ordered Sb2Se1.5Te1.5 [#6], neutral antisite Se on the Sb sublattice (next to 4 Se and 2 Te), relative to the pure elements, supercell of 40 atoms by SevenNet-l3i5 (machine-learned potential) (remark: doubtful: it includes the strain energy of another functional's geometry) → defect formation enthalpy ΔHf 0.75 eV
L10 NiCu by DFT-PBE → calculated energy gap 0.00 eV
HfTiN [Pmn21] by MACE-MPA-0 (machine-learned potential) → heat of formation -1.28 eV/atom
Co3NiSi8 [#139], neutral Co vacancy (site 2 of 2), relative to the pure elements, supercell of 24 atoms by DFT (r2SCAN) (remark: doubtful: it includes the strain energy of another functional's geometry) → defect formation enthalpy ΔHf 2.64 eV
ordered In0.5Ga0.5P0.75As0.25 [#160], (11-20)-oriented surface, 8.2 Å thick film by hybrid DFT (HSE06) → EA 3.61 eV
GaBAs2 [R3m] by HSE06@PBE → calculated largest energy gap near the Fermi level 1.091 eV, calculated HOMO-LUMO energy gap ΔEHL 1.091 eV
W2SSe3 [P3m1], neutral Se vacancy (site 2 of 3), 24-atom cell, from the pure elements by DFT-PBE (remark: doubtful: it includes the strain energy of another functional's geometry) → defect formation enthalpy ΔHf 2.62 eV
Ga2BAs3 [P3m1], (11-20) surface, 7.7 Å film by hybrid DFT (HSE06) → calculated min. direct gap 1.732 eV
MnFe [#221] by DFT (LDA) → atomic volume 10.3 Å³ per atom
CoPd [Pmmm], (110) surface, 4.2 Å film by DFT-PBEsol → magnetization M 1.07 μB per atom
alpha′-CoFe, (110)-oriented surface, 9.9 Å thick film by DFT (LDA) → magnetization M 2.23 μB per atom
Ti2NCl [#187] by DFT-PBE → heat of formation -1.02 eV/atom
spinel zinc indate, neutral interstitial Cu, simulation box of 28 atoms by DFT (r2SCAN) → calculated largest energy gap near the Fermi level 0.490 eV, calculated HOMO-LUMO energy gap ΔEHL 0.000 eV
Al5SbPAs3 [Cm] by PET-MAD-S 1.6 (machine-learned potential) → heat of formation -0.54 eV/atom
IrCoSi4 [#123], (101)-oriented surface, 12.8 Å thick film by DFT-PBEsol (remark: doubtful: it includes the strain energy of another functional's geometry) → γ_surf 1.30 J/m^2
HfCoNiSi2 [I-4m2], (100) surface, 5.5 Å film by DFT-PBE (remark: doubtful: it includes the strain energy of another functional's geometry) → γ_surf 2.49 J/m^2
Ba2ZrTiO6 [Amm2], neutral O vacancy (next to 1 Ti), 30-atom cell, from the pure elements by DFT-PBEsol → defect formation enthalpy ΔHf 5.67 eV
Al2AsP [P3m1], (11-20) surface, 5.9 Å film by HSE06@PBE → calculated min. direct gap 2.159 eV
MnFeCo6Pt2Ni6 [#121] by DFT-PBEsol → calculated energy gap 0.00 eV
ErTlSeTe [#160] by hybrid DFT (HSE06) → calculated energy gap 0.00 eV
Au2InGa2, (0001) film, about 13 Å thick (on the ordered crystal's own axes), with Al for the outermost Ga by DFT (LDA) → mean density of states in a window of roughly ±0.2 eV centred on EF 0.370 states/eV per atom
W2HfMoS4Se4 [#6] by r2SCAN+rVV10 (remark: doubtful) → mean density of states in a window of roughly ±0.4 eV centred on EF 0.300 states/eV per atom
TiNbW2Al12 [#139], neutral antisite Nb on the W sublattice, relative to the pure elements, supercell of 32 atoms by DFT (r2SCAN) → defect formation enthalpy ΔHf -1.35 eV
ordered Ga0.4Al0.6Sb [#44] by rev-vdW-DF2 → atomic volume 30.1 Å³ per atom
W2MoS6, sheet by HSE06@PBE → ionisation energy 5.95 eV
rutile-type zirconium oxide, (100)-oriented surface, 7.4 Å thick film by HSE06@PBE → calculated energy gap 5.45 eV; vs experiment: bulk ZrO2 (phase not stated): band gap 5.8 eV (indirect)
Al6Sb2PAs3 [#8] by DFT-PBE → calculated density 3.645 g cm⁻³, average nearest-neighbour interatomic distance 2.480 Å, length of lattice vector a 7.169 Å, unit cell dimension b 12.43 Å, lattice parameter c 7.167 Å, β (conventional cell) 109.4 deg
ordered Mo0.5W0.5N [#187] by PET-MAD-S 1.6 (machine-learned potential) → atomic volume 10.1 Å³ per atom
Hf2Au [I4/mmm], Zr substituting for Hf, under -0.75% of biaxial strain in the (001) plane, 1 in 18 by PET-MAD-S 1.6 (machine-learned potential) → energy of substitution 0.00 eV
ordered Hf0.5Zr0.5 [#187], (11-20)-oriented surface, 7.9 Å thick film by AM05 (remark: doubtful) → mean density of states in a window of roughly ±0.2 eV centred on EF 0.908 states/eV per atom
ordered GaTe0.5Se0.5 [#160], 2D form, layer count 3 by PBE+D3(BJ) (remark: doubtful) → EA 3.90 eV
TiVO4 [#26] by DFT-PBEsol → mean density of states in a window of roughly ±0.4 eV centred on EF 0.252 states/eV per atom, degree of spin polarisation around EF 64.91 %, maximum local spin moment 0.965 Bohr magnetons